{"compound": "Pb₃Hg₂S₃Te₂", "space_group": "I4̄m2", "method": "MS2", "hole mass (harmonic mean over directions) [m_e]": 0.995}